Simulation summary

According to VASP (PBEsol, Makov-Payne), 3-fold coordinated V_O with a neighboring Nb atom in HfO₂ for Δμ(O) = −3 eV has a relaxation energy of the first electron of 0.990 eV, an optical depth of the first electron of 2.93 eV, a correlation energy U of 0.297 eV and a binding energy of -0.505 eV.